Calculated properties

Within HSE06, a (100) slab of Cu4Ni4Pt (I4/mmm, No. 139) (3.8 Å film) (remark: doubtful) is found to have a WF of 4.27 eV.

Tellurium on the tantalum site in trirutile-type nickel tantalate (1 in 8) was studied in HSE06 (remark: doubtful: the moment doesn't fit the electron count, so bands are partly filled on this k-mesh), where its calculated max. energy gap near EF equals 2.244 eV, its calculated ε(lowest unoccupied) − ε(highest occupied) equals 0.000 eV, its total spin moment per cell equals 8 μB and its largest single-site spin moment (m_max) equals 1.755 μB.

A (110) slab of In3As2Sb (Cmc21, No. 36) (4.3 Å film) was studied in HSE06 (remark: doubtful: it includes the strain energy of another functional's geometry), where its surface energy γ equals 0.36 J m⁻².

The (001) surface of Ba3AuAg3 (C2/m) (15.9 Å film) was studied in HSE06, where its electronic density of states near the Fermi level (within about 0.2 eV) equals 0.463 states/eV per atom.

A neutral As vacancy (site 1 of 2) in Nb8As3P5 (Cmm2) (32-atom cell) was studied in r²SCAN, where its electronic density of states near the Fermi level (within about 0.4 eV) equals 0.345 states/eV per atom.

Cd substituting for Sn in CaLaPt4Sn2 (P-6m2) (1 in 8) was studied in BEEF-vdW, where its electronic density of states near the Fermi level (within about 0.4 eV) equals 0.489 states/eV per atom.

A neutral gallium-on-zirconium antisite defect in GaNi4Zr (F-43m, No. 216) (24-atom cell) was studied in r²SCAN, where its electronic density of states near the Fermi level (within about 0.4 eV) equals 0.715 states/eV per atom.

Within LDA, antimony on the tellurium site (site 2 of 3) in ZnCd2Mg3Te6 (P-4m2, No. 115) (1 in 24) (remark: doubtful) is found to have a total spin moment per cell of 0.989 μB and a largest single-site spin moment (m_max) of 0.434 μB.

Rh substituting for Cu (site 2 of 2) in Cu3SbS4 (Pmn21) (1 in 12) was studied in r2SCAN+SOC (remark: doubtful: the average over energy may be far from the value at the Fermi level itself, and can even change the other way), where its electronic density of states near the Fermi level (within about 0.4 eV) equals 0.362 states/eV per atom.

A neutral Pd vacancy (site 3 of 3) in Ba2SrPd4Sn3 (P-4m2) (30-atom cell) was studied in r²SCAN, where its electronic density of states near the Fermi level (within about 0.4 eV) equals 0.614 states/eV per atom.

Within PET-OMat-S (machine-learned potential), Au substituting for Al in L12 TiAl3 (Pm-3m) (1 in 24) is found to have a ΔE_sub of -0.87 eV.

A (100) slab of Zn4CuIr3 (I4/mmm, No. 139) (8.4 Å film) was studied in HSE06, where its electronic density of states near the Fermi level (within about 0.2 eV) equals 0.330 states/eV per atom.

Zinc on the platinum site in PtScGe (Pnma, No. 62) (1 in 8) was studied in PET-OMat-S (machine-learned potential), where its ΔE_sub equals 1.57 eV.

A two-dimensional structure of HfLi2Br6 (P-31m, No. 162) (1 layer) was studied in HSE06+D3, where its calculated bandgap energy equals 4.55 eV.

A (110) slab of Ni3RhSi2 (Pmc21, No. 26) (9.6 Å film) was studied in r²SCAN, where its WF equals 4.70 eV.

Within MS0, Y3MnAl3Ge2 (P-62m) (remark: not the ground state; doubtful: it includes the strain energy of another functional's geometry) is found to have a formation enthalpy of -0.68 eV atom⁻¹.